Simulation summary

Task: estimate the ωB97M-V//ωB97X-D3(BJ) result for e + CCl2Br2 → Br + CCl2Br+ + 2e (dissociative ionization, gas phase).
Answer: 0 K thermochemical threshold energy 10.11 eV

Q: What does PBE0-D3(BJ)//ωB97X-D3(BJ) give for the gas-phase dissociative electron attachment e⁻ + In(iPr)2 → In(iPr)⁻ + iPr (remark: not checked against measurements)?
A: The 0 K thermochemical threshold energy is 0.40 eV.

Q: What does ωB97M-V//ωB97X-D3(BJ) give for dissociative electron capture by gaseous AsF2 to give AsF⁻ and atomic fluorine (remark: not checked against measurements)?
A: The 0 K thermochemical threshold energy is 3.55 eV.

Q: What does CCSD(T)//ωB97X-D3(BJ) give for the gas-phase dissociative ionization e⁻ + Ga(Me-amd) → Ga⁺ + Me-amd + 2 e⁻ (Me-amd: N,N'-dimethylacetamidinato) (remark: not checked against measurements)?
A: The 0 K thermochemical threshold energy is 9.68 eV.

Task: estimate the r2SCAN-D4//ωB97X-D3(BJ) result for the gas-phase dissociative ionization e⁻ + 4-MeOC6H4NH2 → C7H8NO⁺ (SMILES COc1ccc([NH])cc1) + H + 2 e⁻ (parent molecule: 4-methoxyaniline).
Answer: 0 K thermochemical threshold energy 10.71 eV

Task: estimate the r2SCAN-D4//ωB97X-D3(BJ) result for the gas-phase dissociative ionization e⁻ + Hf(OMe)4(AsH3) → Hf(OMe)4⁺ + AsH3 + 2 e⁻ (remark: not checked against measurements).
Answer: 0 K thermochemical threshold energy 8.82 eV

Task: estimate the PBE0-D3(BJ)//ωB97X-D3(BJ) result for the gas-phase dissociative ionization e⁻ + ZnMe(OtBu) → Zn(OtBu) + CH3⁺ + 2 e⁻ (remark: not checked against measurements).
Answer: 0 K thermochemical threshold energy 13.11 eV

Task: estimate the PBE0-D3(BJ)//ωB97X-D3(BJ) result for the gas-phase dissociative electron attachment e⁻ + HfCl3(OEt) → HfCl2(OEt) + Cl⁻ (remark: not checked against measurements).
Answer: 0 K thermochemical threshold energy 1.72 eV

Q: What does B2GP-PLYP-D3(BJ)//ωB97X-D3(BJ) give for the gas-phase reaction e + ReI4 → ReI3 + I⁺ + 2e (remark: not checked against measurements; includes a large, rough spin-orbit shift)?
A: The 0 K thermochemical threshold energy is 12.81 eV.

Q: What does PBE0-D3(BJ)//ωB97X-D3(BJ) give for the gas-phase dissociative electron attachment e⁻ + LaCl2(OiPr) → LaCl2⁻ + OiPr (remark: not checked against measurements)?
A: The 0 K thermochemical threshold energy is 3.74 eV.

Q: What does PBE0-D3(BJ)//ωB97X-D3(BJ) give for the gas-phase dissociative electron attachment e⁻ + BCl2(dmae) → BCl2⁻ + dmae (dmae: 2-dimethylaminoethoxo) (remark: not checked against measurements)?
A: The 0 K thermochemical threshold energy is 4.89 eV.

Q: What does ωB97M-V//ωB97X-D3(BJ) give for e + PH2(NH2) → H + PH(NH2)+ + 2e (dissociative ionization, gas phase) (remark: not checked against measurements)?
A: The 0 K thermochemical threshold energy is 10.47 eV.